DFT results

compound, space group, functional, remark, Ba3SSe2–Sr3SSe2 mixing energy (P-3m1 endmembers as reference) [meV atom⁻¹]
BaSr5S2Se4, Cm, DFT (LDA), doubtful: it includes the strain energy of another functional's geometry, 8.294
Ba3Sr3S2Se4, Cm, DFT (LDA), doubtful: it includes the strain energy of another functional's geometry, 22.09
Ba5SrS2Se4, C2/m, hybrid DFT (HSE06), -, 7.072